DFT results

LiAgC2 (P-6m2) was studied in TPSS, where its computed smallest direct gap equals 2.424 eV.